DFT results

HSE06 predicts that Sr5As2Te2 (Cmcm) has a theoretical band gap Eg of 1.65 eV.
r2SCANh predicts that Sr24UW7N32 (P1) (no spin) has a theoretical band gap Eg of 2.01 eV.
HSE06 gives Cs2SrF4 (I4/mmm) a theoretical band gap Eg of 7.68 eV.
HSE06 predicts that Rb2MgHfS4 (P2/c) has a theoretical band gap Eg of 3.03 eV.
r²SCAN predicts that LiCoH3 (Pm-3m) has a theoretical band gap Eg of 0.00 eV.
HSE06 predicts that Co3VN4 (P-43m) has a theoretical band gap Eg of 0.00 eV.
HSE06 gives tetragonal pentamolybdenum trisilicide a theoretical band gap Eg of 0.00 eV. When Mo5Si3 (I4/mcm) is measured, the band gap is 0 eV (metallic, no gap).
HSE06 predicts that aluminum arsenate (AlAsO4) (P2_1/c) has a theoretical band gap Eg of 3.96 eV.
HSE06 predicts that Zn2HfO4 (R-3) has a theoretical band gap Eg of 4.55 eV.
GW (G0W0@r2SCAN) predicts that CaPtO3 (Cmcm) (start: r²SCAN) has a theoretical band gap Eg of 3.04 eV.
HSE06 gives MgCdS2 (Pna2_1) a theoretical band gap Eg of 3.37 eV.
HSE06 gives K2(NO2)(NO3) (Pmc2_1) a theoretical band gap Eg of 3.98 eV.
HSE06 predicts that In4B9N13 (Cm) has a theoretical band gap Eg of 0.90 eV.
HSE06 gives NaAu(SO4)2 (P2_1/c) a theoretical band gap Eg of 3.52 eV.
r2SCAN+rVV10 gives KPb12MoS14 (R-3) a theoretical band gap Eg of 0.70 eV.
HSE06 predicts that LiCu3AlSbO6 (C2) has a theoretical band gap Eg of 2.49 eV.